HfCl4 adsorbed on a full inhibitor layer of benzotriazole (bound by benzotriazole + OH* → C6H4N3* + H2O; 2.1 per nm²), less one molecule per cell, on a-SiO₂ slab with 4.1 surface OH per nm² (slab cell with a surface area of 1.45 nm²) was studied in transition-state theory on r²SCAN+rVV10 (remark: not checked against measurements; one patch of a glass that a learned potential made; the reference layer relaxed to a lower form; the slab has a lower form; with estimated vibrations), where its Arrhenius desorption activation energy of the intact molecule at 250 °C equals 1.44 eV, its lg(A/s⁻¹) for desorption of the undissociated molecule, T = 250 °C equals 17.1, its log10 k_des (k_des in s⁻¹) for desorption of the intact molecule at 150 °C equals 0.0, its log10 k_des (k_des in s⁻¹) for desorption of the intact molecule at 250 °C equals 3.3 and its log10 k_des (k_des in s⁻¹) for desorption of the intact molecule at 350 °C equals 5.5. Within transition-state theory on optB88-vdW//r²SCAN+rVV10, RuO4 adsorbed on a full inhibitor layer of octylphosphonic acid (bound by OctPO3H2 + NH2* → PC8H18O3* + NH3; 4.3 per nm²), less one molecule per cell, on amorphous Si₃N₄ with 4.3×10¹⁴ cm⁻² NH₂ and 4.3×10¹⁴ cm⁻² NH (slab cell with a surface area of 1.16 nm²) (remark: not checked against measurements; one patch of a glass that a learned potential made; the reference layer relaxed to a lower form; the slab has a lower form; with estimated vibrations) is found to have an Arrhenius desorption activation energy of the intact molecule at 250 °C of 0.35 eV, a log10 k_des (k_des in s⁻¹) for desorption of the intact molecule at 150 °C of 11.2, a log10 k_des (k_des in s⁻¹) for desorption of the intact molecule at 250 °C of 12.0 and a log10 k_des (k_des in s⁻¹) for desorption of the intact molecule at 350 °C of 12.6.